the gas-phase dissociative electron attachment e⁻ + SiMe(CF3) → SiMe + CF3⁻ | CCSD(T)//ωB97X-D3(BJ) (remark: not checked against measurements) | thermochemical threshold E_th(0 K): 1.39 eV
fluorinated (-111)-oriented slab of monoclinic HfO2 with 18.3 × 10¹⁴ fluorine atoms per cm², reaction Hf* + 4 F* + CH4(g) → Hf vacancy + HfF3(CH3)(g) + HF(g) at a top Hf atom (originally bonded to already come out onto the surface, 6.3 Å from its site, and has 6 F), in a rebuilt form of the surface, 1.31 nm² cell | r2SCAN+rVV10 (remark: this method missed its lab check on which materials etch; the surface has many rebuilt forms, and lower ones may exist; the surface is metastable, as it has a lower form) | overall energy of reaction per atom etched: 5.13 eV